Simulation summary

SiH4 adsorbed on bare RuAl(110), coverage 1.00 per nm², reacted: split into SiH2 (on Ru) and 2 × H (on Ru), 2 Si-H bonds opened
functional: rev-vdW-DF2
shortest Si-Ru bond length between adsorbate and surface: 2.41 Å

SiH₃Cl on clean Ru(0001), coverage 0.99 per nm², reacted: split into SiCl (on Ru) and 3 × H (on Ru), 3 Si-H bonds opened
functional: vdW-DF2
shortest Si-Ru bond length between adsorbate and surface: 2.39 Å

SiH₃F on Ru/Si-terminated RuSi(110) (CsCl prototype)
functional: rev-vdW-DF2
remark: some starts fell apart, so it may be short-lived
minimum adsorbate–surface Si–Ru distance: 2.43 Å
minimum adsorbate–surface H–Ru distance: 1.68 Å
intra-adsorbate F–Si bond length: 1.62 Å
longest silicon-hydrogen bond length in the adsorbate: 1.82 Å